Computed values

Ag2HgGeSSe3 in Cm, (010) surface, 12.4 Å film by HISS → E_vac − E_CBM 4.81 eV
triclinic CuWO4 in P-1, (110) surface, 6.9 Å film by HSE (remark: not the ground state) → average nearest-neighbour interatomic distance 1.815 Å, distance between the top and bottom atomic planes of the slab 6.383 Å, minimum atomic pair distance r_min 1.728 Å
VSn2Se6 in P-31m by GGA-PBEsol (remark: doubtful: the cells may differ in a second way, such as a distortion that only some of them made, so their differences needn't come from the stated change) → electronic density of states near the Fermi level (within about 0.2 eV) 0.464 states/eV per atom
15R-ZnS in R3m, Te substituting for S (site 1 of 5), 1 in 15 by r²SCAN → substitution energy 1.33 eV